First-principles data

compound, space group, system, theory, result, experiment
tetragonal RbPd2Bi2, I4/mmm, -, DFT-r2SCAN, ρ_calc 8.33 g/cm3; E_hull (compound itself excluded from the hull) 41 meV atom⁻¹; energy of cohesion 3.04 eV atom⁻¹; DOS(EF) 0.52 per eV per atom, -
hexagonal TaMoSe2S2, P-6m2, -, DFT-r2SCAN, ρ_calc 6.57 g/cm3; E_hull (compound itself excluded from the hull) 0 meV atom⁻¹; energy of cohesion 5.06 eV atom⁻¹; DOS(EF) 0.44 per eV per atom, -
tetragonal SrCdSbP, P4/nmm, -, r2SCAN+rVV10, ρ_calc 5.63 g/cm3; E_hull (compound itself excluded from the hull) 76 meV atom⁻¹; energy of cohesion 3.10 eV atom⁻¹; DOS(EF) 0.11 per eV per atom, -
LaPd2Ge, R-3m, -, DFT-r2SCAN, ρ_calc 8.49 g/cm3; E_hull (compound itself excluded from the hull) 100 meV atom⁻¹; energy of cohesion 4.82 eV atom⁻¹; DOS(EF) 0.54 per eV per atom, -
trigonal Y2SbI2, P-3m1, -, r2SCAN+rVV10, ρ_calc 5.34 g/cm3; E_hull (compound itself excluded from the hull) -61 meV atom⁻¹; energy of cohesion 4.38 eV atom⁻¹; DOS(EF) 0.29 per eV per atom, -
rhombohedral GaF3, R-3c, -, DFT-r2SCAN, ρ_calc 4.56 g/cm3; E_hull (compound itself excluded from the hull) -1028 meV atom⁻¹; energy of cohesion 4.27 eV atom⁻¹, "density = 4.475 g/cm³, cohesive energy = 4.35 eV per atom (heats of formation)"
rhombohedral RbK2TbCl6, R3, -, DFT-r2SCAN, ρ_calc 2.64 g/cm3, -
α-As2Te3, -, -, DFT-r2SCAN, ρ_calc 5.74 g/cm3; E_hull (compound itself excluded from the hull) 1 meV atom⁻¹; energy of cohesion 2.51 eV atom⁻¹, "density = 6.25 g/cm³ (monoclinic), cohesive energy = 2.64 eV per atom (heats of formation)"
hexagonal SrHgSn, P63mc, -, DFT-r2SCAN, ρ_calc 7.69 g/cm3; E_hull (compound itself excluded from the hull) -33 meV atom⁻¹; energy of cohesion 2.48 eV atom⁻¹; DOS(EF) 0.08 per eV per atom, -
cubic Li3SrAlTe4, P-43m, -, DFT-r2SCAN, ρ_calc 3.57 g/cm3; E_hull (compound itself excluded from the hull) 133 meV atom⁻¹; energy of cohesion 3.23 eV atom⁻¹, -
tetragonal NaPd3H2, P4/mmm, -, DFT-r2SCAN, ρ_calc 8.19 g/cm3; energy of cohesion 3.15 eV atom⁻¹; DOS(EF) 0.24 per eV per atom, -
tetragonal MnFeF4, P-4m2, -, r2SCAN+U, ρ_calc 4.56 g/cm3; E_hull (compound itself excluded from the hull) 51 meV atom⁻¹, -
hexagonal YPd2In, P63/mmc, -, DFT-r2SCAN, ρ_calc 8.56 g/cm3; E_hull (compound itself excluded from the hull) -20 meV atom⁻¹; energy of cohesion 4.56 eV atom⁻¹; DOS(EF) 0.58 per eV per atom, -
orthorhombic KInCl4, Pnma, ISPIN = 1, DFT-r2SCAN, ρ_calc 2.51 g/cm3; energy of cohesion 3.08 eV atom⁻¹, -
TlGeBrF2, P21/m, -, r2SCAN+rVV10, ρ_calc 5.60 g/cm3; E_hull (compound itself excluded from the hull) 61 meV atom⁻¹; energy of cohesion 3.62 eV atom⁻¹, -
Ca3In2P4, Pnnm, -, DFT-r2SCAN, ρ_calc 3.64 g/cm3; E_hull (compound itself excluded from the hull) -11 meV atom⁻¹; energy of cohesion 3.75 eV atom⁻¹, -
tetragonal Sc2AuSi2, I4/mmm, -, DFT-r2SCAN, ρ_calc 6.07 g/cm3; E_hull (compound itself excluded from the hull) 325 meV atom⁻¹; energy of cohesion 4.66 eV atom⁻¹; DOS(EF) 0.71 per eV per atom, -
tetragonal CsAlGeS4, I-4, -, r2SCAN+rVV10, ρ_calc 3.04 g/cm3; E_hull (compound itself excluded from the hull) 5 meV atom⁻¹; energy of cohesion 4.08 eV atom⁻¹, -
trigonal ordered Ta0.5Nb0.5SCl, P3m1, -, vdW-DF-cx, ρ_calc 5.96 g/cm3; E_hull (compound itself excluded from the hull) 29 meV atom⁻¹, -
Li2TiP2, P-3m1, -, DFT-r2SCAN, ρ_calc 2.65 g/cm3; E_hull (compound itself excluded from the hull) 69 meV atom⁻¹; energy of cohesion 3.82 eV atom⁻¹; DOS(EF) 0.15 per eV per atom, -
hexagonal Li3P, P6/mmm, -, DFT-r2SCAN, ρ_calc 1.09 g/cm3; E_hull (compound itself excluded from the hull) 108 meV atom⁻¹; energy of cohesion 2.72 eV atom⁻¹, "Li3P (Na3As type, P63/mmc): density = 1.43 g/cm³ (298 K)"
rhombohedral MoBe4C3, R-3m, -, DFT-r2SCAN, ρ_calc 4.62 g/cm3; E_hull (compound itself excluded from the hull) 2 meV atom⁻¹; energy of cohesion 5.71 eV atom⁻¹, -
monoclinic KLaSnSe4, P21, -, DFT-r2SCAN, ρ_calc 4.49 g/cm3; energy of cohesion 3.98 eV atom⁻¹, -
hexagonal Cs2PdSn6, P-62m, -, DFT (LDA), ρ_calc 5.88 g/cm3; DOS(EF) 0.69 per eV per atom, -